Calculated properties

According to r2SCAN+rVV10, a neutral missing silver atom (site 2 of 2) in Ag3Ni3O8Te in C2/m, No. 12 (30-atom cell, μ_i = μ_i(pure element)) (remark: doubtful: it includes the strain energy of another functional's geometry) has a defect formation energy of 0.71 eV. According to r2SCAN, intermetallic V3Cr(010) in Immm, No. 71 (film thickness 6.2 Å) has a N(E) within ~0.2 eV of E_F of 1.379 states/eV per atom.